## HfWSi2C4 [P3m1]
HSE06 results
DOS within ~0.4 eV of EF: 0.269 states/eV per atom

## Ca2Ir3AuGe4 [P-4m2]
SCAN+rVV10 results
DOS within ~0.4 eV of EF: 0.523 states/eV per atom

## Pd5AuIn4 [P4/mmm]
r²SCAN+SOC results
DOS within ~0.4 eV of EF: 0.318 states/eV per atom

## HfTa2Nb2C5 [C2/m], nitrogen substitutional on carbon (next to 1 Hf, 2 Nb and 3 Ta), substitution level 1/15
HSE06 results
DOS within ~0.4 eV of EF: 0.245 states/eV per atom

## La4PdZn [P4/mcc]
HISS results
remark: doubtful: it relaxed to a cell whose proportions differ from the given one's by over 8%
DOS within ~0.4 eV of EF: 1.050 states/eV per atom

## B2 CoFe [Pm-3m]
PBEsol results
DOS within ~0.4 eV of EF: 0.869 states/eV per atom
spin polarisation near the Fermi level: -64.80 %
maximum spin magnetic moment on a single atom: 2.736 μB
experiment: ordered moment = 3.05 μB (ordered CsCl type, for Fe, approximate)

## Fe9O10 [P-1], neutral O vacancy (site 3 of 5), 38-atom cell
LDA results
remark: not the ground state
DOS within ~0.4 eV of EF: 0.782 states/eV per atom
spin polarisation near the Fermi level: -47.97 %
M_tot per cell: 71.56 μB
maximum spin magnetic moment on a single atom: 3.671 μB

## Pt2Co2SiGe [P4mm]
HSE06 results
remark: doubtful: the cell isn't fully relaxed
DOS within ~0.4 eV of EF: 0.263 states/eV per atom
spin polarisation near the Fermi level: -0.47 %
maximum spin magnetic moment on a single atom: 1.587 μB

## Ba4CaInAl5 [P-6m2], neutral barium vacancy (14-fold site), simulation box of 44 atoms
r2SCAN results
DOS within ~0.4 eV of EF: 0.586 states/eV per atom

## Pd3Au8 [C2/m], neutral Pd vacancy (next to 11 Au and 1 Pd), 33-atom cell
HSE06 results
DOS within ~0.4 eV of EF: 0.237 states/eV per atom

## Ca4MgGa3 [P4/mmm], mercury substitutional on gallium (site 1 of 3), substitution level 1/12
r2SCAN results
DOS within ~0.4 eV of EF: 0.438 states/eV per atom

## V [Im-3m], Li substituting for V, 1 in 32
PBEsol results
DOS within ~0.4 eV of EF: 1.540 states/eV per atom

## Lu3ScNi2Ga2 [I4mm]
BEEF-vdW results
DOS within ~0.4 eV of EF: 0.578 states/eV per atom

## Ta5Ti2C7 [R-3m]
r2SCAN results
DOS within ~0.4 eV of EF: 0.286 states/eV per atom

## MoAl5 [R-3c], cadmium substitutional on molybdenum, substitution level 1/8
OFR2 results
DOS within ~0.4 eV of EF: 0.329 states/eV per atom

## TiCuAl [I4mm], neutral copper vacancy, simulation box of 27 atoms
SG4 results
DOS within ~0.4 eV of EF: 0.766 states/eV per atom